DFT results

| crystal | case | theory | remark | result |
|---|---|---|---|---|
| non-crystalline In–Ga–Zn oxide with [In]:[Ga]:[Zn] = 3:1:1 | O atom (bonded to 2 In and 2 Ga at 1.93 to 2.27 Å), defect-free, quenched sample 1 | r²SCAN | such values missed their lab check; a learned potential made the glass | oxygen-17 quadrupolar coupling C_Q 2.61 MHz; EFG asymmetry parameter η 0.61 |
| non-crystalline In–Ga–Zn oxide with [In]:[Ga]:[Zn] = 3:1:2 | O atom (bonded to 3 In; 2.68 Å from the defect) at interstitial H (charge -1; as H on metal; nearest metals Ga at 1.6 Å, In at 2.2 Å, Zn at 3.2 Å, Zn at 3.3 Å and Zn at 3.3 Å) | HSE06 on r²SCAN geometries | such values missed their lab check; a learned potential made the glass; usually not the lowest form at this charge | oxygen-17 quadrupolar coupling C_Q 5.60 MHz |